Simulation summary

crystal  symmetry  system  method  remark  A_iso(¹³⁹La) [MHz]  ¹³⁹La dipolar hyperfine term A_dip (A∥ = A_iso + 2A_dip) [MHz]
hexagonal La2O3  P-3m1  Al on La's site next to Al on La's site, charge +1, spin 1/2, about C1 symmetry, nucleus: La with 7 O at 2.35 to 2.88 Å, 2.75 Å from the atom with the most spin, mean of 2 alike  HSE06  the isotropic part lacks core polarization  -14.6  -1.02